Calculated properties

1T-VTe2 (P-3m1) (-4.5% biaxial strain in the (0001) plane) was studied in LDA, where its near-Fermi-level density of states (DOS, window half-width ≈ 0.2 eV) equals 0.887 states/eV per atom, its Fermi velocity averaged over the Fermi surface equals 2.917 10⁵ m/s, its DOS spin polarization near E_F equals -3.04 %, its maximum spin magnetic moment on a single atom equals 0.246 Bohr magnetons, its total energy per atom referenced to zero strain equals 33.52 meV atom⁻¹ and its mean in-plane stress σ_∥ (positive = tensile) equals -5.144 GPa.